We ran RPBE on the (11-21) surface of Y3Pd2Au3 (P-62m) and found that its *CO adsorption energy ΔE from RPBE is -0.71 eV.
When the (1 1 0) face of intermetallic Ti₂Ta₃Mo₄ (#139) (slab: large) is calculated with RPBE, the *CO adsorption energy ΔE from RPBE is -2.359 eV.